First-principles data

Crystal & System & Functional & Remark & R(H-H) in the transition-state geometry, new bond [angstrom] & R(Ge-H) in the transition-state geometry, shorter of the two bonds broken [angstrom] & Transition-state interatomic distance of the Ge–H bond broken in the reaction, larger of two values [angstrom] & Lower bound on the magnitude of the imaginary frequency at the transition state [1/cm] \\
\hline
otherwise clean Si(001)-2×1, with its top two layers of Ge & reaction H* + H* → H2(g) (recombinative desorption) at neighbouring atoms of two dimers in one row (Ge-H and Ge-H), 2.36 nm² cell & r2SCAN+rVV10 & the reference surface relaxed to a lower form & 1.05 & 1.80 & 1.82 & 951 \\